DFT results

DFT-PBE run on rhombohedral Ta2CoNiSi2 [R3m], neutral cobalt vacancy, periodic cell with 24 atoms finished: density of states within about 0.4 eV of the Fermi level = 0.292 states/eV per atom
PBEsol+SOC run on hexagonal ScSn3 [P63/mmc], lutetium on the scandium site, doped with 25% lutetium finished: density of states within about 0.4 eV of the Fermi level = 0.559 states/eV per atom
DFT-PBE run on tetragonal ZrGa3 [I4/mmm], aluminum on the gallium site (site 2 of 2), doped with 6.67% aluminum finished: density of states within about 0.4 eV of the Fermi level = 0.320 states/eV per atom
DFT-PBEsol run on trigonal Ti2InN3 [P-3m1] finished: density of states within about 0.4 eV of the Fermi level = 0.285 states/eV per atom